Computed values

crystal & symmetry & system & method & remark & isotropic part of the ⁷⁵As hyperfine interaction [MHz] & b(⁷⁵As) (anisotropic hf term, A∥ = a + 2b) [MHz] \\
\hline
zinc-blende GaAs & F-43m & N on As's site next to a vacancy of As, charge 0, spin 1/2, about C1 symmetry, nucleus: As with 4 Ga at 2.43 to 2.56 Å, 2.56 Å from the atom with the most spin & PBEsol on HSE06 geometries & this charge is never the stable one; the isotropic part lacks core polarization; in a test radical the isotropic part was over 25% off the all-electron value & 145 & 19.4 \\